Simulation summary

Crystal & Case & Functional & Remark & Result \\
\hline
the reaction Ir(CH2CHCH2)* → Ir(CH2CHCH)* + H* on Ir(111) & - & optB88-vdW//rev-vdW-DF2 & this method puts whole depositions too far uphill & reaction energy (each species adsorbed separately) 0.33 eV \\
the reaction Al(Me-amd)(CH3)* → Al(CH3)* + Me-amd* on Al-terminated θ-CuAl2(001) & Me-amd: N,N'-dimethylacetamidinate & RPBE//rev-vdW-DF2 & this method puts whole depositions too far uphill & reaction energy (each species adsorbed separately) -0.17 eV \\
Ge(111) surface with each topmost Ge atom bonded to one H atom & etch step (*Ge)GeI3 → *GeI + GeI2(g) (GeI2 leaving), 1.25 nm² cell & HSE06-D3(BJ)//r2SCAN+rVV10 with a ωB97M-V cluster correction & not checked against measurements & reaction energy (to the adsorbed products, before desorption) 0.26 eV \\
the reaction Ti(N(CH3)2)Cp(NH)* → TiCp(NH)* + N(CH3)2* on N/Ti-terminated TiN(100) & - & optB88-vdW//rev-vdW-DF2 & this method puts whole depositions too far uphill & reaction energy (each species adsorbed separately) 1.28 eV \\
H2* → 2 H* on C2H5-precovered Ru(10-15) (5.9 C2H5/nm²) & 1.35 nm² cell & rev-vdW-DF2 & not checked against measurements; the layer rearranges into a lower form than its reference; it may split as it lands; the search may have missed a lower arrangement of the layer & reaction energy (each species adsorbed separately) -0.90 eV \\
the reaction CH3N(CH)CH2* → CH3N(CH)CH* + H* on Al/Rh-terminated RhAl(110) & - & optB88-vdW//rev-vdW-DF2 & not checked against measurements & reaction energy (each species adsorbed separately) 0.32 eV \\
a-Ta2O5 with 4.7 OH/nm² & reaction O-H* + AlMe2Cl → O-AlMeCl* + CH4 (first ligand exchange), 1.27 nm² cell & RPBE//r2SCAN+rVV10 & not checked against measurements; one patch of a glass that a learned potential made & reaction energy (from the separated reactants to the separated products) -2.14 eV; reaction energy (from the separated reactants to the separated products, at the best site found) -2.64 eV; reaction energy (from the separated reactants to the adsorbed products, before desorption) -1.35 eV \\
(0001) face of β-Si3N4 bearing 6.0 NH2 and 6.0 NH per 100 Å² & reaction N-SiH2(NEt2)* + NH2 → N-SiH(NEt2)* + NH3 (hydrogen abstraction by a radical; following N-H* + SiH2(NEt2)2 → N-SiH2(NEt2)* + HNEt2; the grafted Si is bonded to one NH of the surface), 1.50 nm² cell & HSE06-D3(BJ)//r2SCAN+rVV10 & not checked against measurements & reaction energy (from the separated reactants to the separated products) -0.91 eV; reaction energy (from the separated reactants to the adsorbed products, before desorption) -1.24 eV; desorption energy of the gaseous product 0.33 eV \\
methylated amorphous SiO2 (a model of SiOCH), with 2.8 Si-CH3 and 1.4 OH per nm² & reaction [C2H3O2]* + Ru(acac)3 → acac* + [C2H3O2]Ru(acac)2 (Ru(acac)3 = tris(acetylacetonato)ruthenium) at a full inhibitor layer of acetic acid (bound by AcOH + OH* → C2H3O2* + H2O; 0.7 per nm²), 1.45 nm² cell & optB88-vdW//r2SCAN+rVV10 & not checked against measurements; one patch of a glass that a learned potential made; the by-product is still bonded; the slab may have a lower form & reaction energy (from the separated reactants to an intermediate that still holds the by-product) 0.11 eV \\
pristine W(110) & reaction MoCl5 → MoCl4* + Cl* at a full inhibitor layer of 1,2-ethanedithiol (bound by ethanedithiol → C2H4* + 2 S* + H2; 2.0 per nm²), 1.48 nm² cell & r2SCAN+rVV10 & not checked against measurements; the inhibitors move aside, over an unknown barrier & reaction energy (from the separated reactants to the adsorbed products) -3.04 eV \\
H-elimination step cyclo[C(CC)CHCHCHCHCH]* → cyclo[C(CC)CCHCHCHCH]* + H* on an Mo(111) slab & - & rev-vdW-DF2 & not checked against measurements & reaction energy (each species adsorbed separately) -0.25 eV \\
Si(100) 2×1 with both atoms of every dimer bearing one H & etch step H(g) → H (on the site's own Si), with the surface's Ge-Si (the named bond) parted (the first reaction of H• near the Si-Ge back bond of (*Ge)(*Si)(*SiH)SiH; Ge in place of one of the site's Si neighbours), 1.18 nm² cell & HSE06-D3(BJ)//r2SCAN+rVV10 & not checked against measurements & reaction energy (from the separated reactants to the product) -1.04 eV \\
the reaction Al(CH3)3I* → Al(CH3)2I* + CH3* on Al-terminated Al3Ti(110) & - & r2SCAN+rVV10//rev-vdW-DF2 & this method puts whole depositions too far uphill; an adsorbate has partly split & reaction energy (each species adsorbed separately) -0.38 eV \\
reaction Mo(CH3NCH2)(N(CH3)2)3* → Mo(N(CH3)2)3* + CH3NCH2* on Si-terminated Mo3Si(110) & - & r2SCAN+rVV10//rev-vdW-DF2 & this method puts whole depositions too far uphill & reaction energy (each species adsorbed separately) -0.93 eV \\
hydroxylated m-ZrO2(-111), bridging OH coverage 4.5 nm⁻² & reaction [C2H5O]* + Hf(NMe2)4 → NMe2* + [C2H5O]Hf(NMe2)3 (Hf(NMe2)4 = tetrakis(dimethylamido)hafnium) at a full inhibitor layer of ethanol (bound by EtOH + OH* → C2H5O* + H2O; 4.5 per nm²), less one molecule per cell,, 1.33 nm² cell & HSE06-D3(BJ)//r2SCAN+rVV10 & not checked against measurements & reaction energy (from the separated reactants to the separated products) 1.93 eV \\
pristine Pt(111) & reaction Mo(NtBu)2(NMe2)2 → Mo(NtBu)2(NMe2)* + NMe2* (Mo(NtBu)2(NMe2)2 = bis(tert-butylimido)bis(dimethylamido)molybdenum), 1.07 nm² cell & RPBE//r2SCAN+rVV10 & not checked against measurements; its electronic state is in doubt & reaction energy (from the separated reactants to the adsorbed products, with the surface annealed) 0.86 eV \\
Al(111) with 0.9 Br/nm² on the terrace & etch step *AlBr + *Br → AlBr2(g) (the Al is an adatom, and takes Br from the terrace), 1.10 nm² cell & RPBE//r2SCAN+rVV10 & not checked against measurements & reaction energy (to the adsorbed products, before desorption) -0.24 eV \\
dissociation of SiBrI* into SiI* and Br* on the Si-terminated TiSi(210) surface (lattice parameters b < c < a) & - & rev-vdW-DF2 & not checked against measurements & reaction energy (each species adsorbed separately) 0.09 eV \\
loss of one F atom from adsorbed SiClF2 to the surface, forming SiClF* and F*, on Si-terminated TiSi2 (C54) (111) & - & optB88-vdW//rev-vdW-DF2 & not checked against measurements & reaction energy (each species adsorbed separately) 0.43 eV \\
NH2* + O* → NH* + OH* on γ-TiAl(110) (Al termination) & - & r2SCAN+rVV10//rev-vdW-DF2 & not checked against measurements; the slab's lower magnetic state isn't used & reaction energy (each species adsorbed separately) 0.73 eV \\
the reaction CH3CHCH2* → CH2CHCH2* + H* on Rh(211) & - & rev-vdW-DF2 & not checked against measurements & reaction energy (each species adsorbed separately) -0.47 eV \\
a-HfO2 (6.7 OH/nm²) & reaction Hf(NO3)4 → Hf(NO3)3* + NO3*, 1.19 nm² cell & r2SCAN+rVV10 & not checked against measurements; one patch of a glass that a learned potential made & reaction energy (from the separated reactants to the adsorbed products) -2.81 eV \\
COH_ads → CO_ads + H_ads on silicon-terminated NiSi2(111) & - & optB88-vdW//rev-vdW-DF2 & not checked against measurements & reaction energy (each species adsorbed separately) -0.71 eV \\
the reaction CNH* → CN* + H* on Ni/Si-terminated NiSi(010) (axes b < a < c) & - & optB88-vdW//rev-vdW-DF2 & not checked against measurements & reaction energy (each species adsorbed separately) -0.19 eV \\
reaction Cu(Me-amd)* + O* → Cu* + CH3NC(CH3)(O)NCH3* on Cu(111) & Me-amd: N,N'-dimethylacetamidinate & r2SCAN+rVV10//rev-vdW-DF2 & this method puts whole depositions too far uphill & reaction energy (each species adsorbed separately) 1.41 eV \\
reaction H2* + O* → OH* + H* on Mo/N-terminated β-Mo2N(001) & - & RPBE//rev-vdW-DF2 & not checked against measurements & reaction energy (each species adsorbed separately) -0.04 eV \\
PSG with a 1:8 P:Si atomic ratio (modeled as Si32P4O74) & reaction Si-O + H2O → Si-OH + H-O of one molecule with one Si-O bond, at one 1.6 Å bond picked as typical, with the attacked Si bonded to 4 O, and the leaving O to 2 Si at an angle of 161° to the bond & r2SCAN on r2SCAN+rVV10 geometries & the same calculation in r2SCAN+rVV10 missed its lab check on reaction energies; the glass is a bond-switching model & reaction energy (from the free gas and the empty glass, negative if favourable) 0.69 eV \\
the reaction SiBrI2* → SiBrI* + I* on Si-terminated hexagonal MoSi2(10-11) & - & rev-vdW-DF2 & not checked against measurements; the surface itself rearranges & reaction energy (each species adsorbed separately) -0.93 eV \\
NH2/OH/NH-terminated amorphous Si2N2O (1.7, 3.4 and 3.4 groups/nm², respectively) & reaction O-H* + MoF6 → O-MoF5* + HF, 1.18 nm² cell & rev-vdW-DF2//r2SCAN+rVV10 & not checked against measurements; its edge-sharing tetrahedra may be unusually reactive; one patch of a glass that a learned potential made; the slab has a lower form & reaction energy (from the separated reactants to the adsorbed products) -1.05 eV; reaction energy (from the separated reactants to the separated products) -0.52 eV; desorption energy of the gaseous product 0.53 eV \\
reaction SiCl2N(C(CH3)(NCH3))(CH3)* → SiClN(C(CH3)(NCH3))(CH3)* + Cl* on Sc/Si-terminated ScSi(010) (axes c < a < b) & - & r2SCAN+rVV10//rev-vdW-DF2 & not checked against measurements; the program warned about an electronic state & reaction energy (each species adsorbed separately) -1.15 eV \\
reaction Al(MeCp)Cl* → Al(MeCp)* + Cl* on Al/Sc-terminated Al3Sc(111) & - & RPBE//rev-vdW-DF2 & this method puts whole depositions too far uphill & reaction energy (each species adsorbed separately) -0.40 eV \\
otherwise H-covered GaN(0001), strained by −3.0% in its plane & reaction CH3* + H* → CH4(g) (recombinative desorption) at two neighbouring top atoms (Ga-CH3 and Ga-H), H on three top atoms in four, 0.99 nm² cell & RPBE//r2SCAN+rVV10 & not checked against measurements & reaction energy (to the separated products) 1.40 eV; reaction energy (to the adsorbed products, before desorption) 1.75 eV; desorption energy of the gaseous product -0.35 eV \\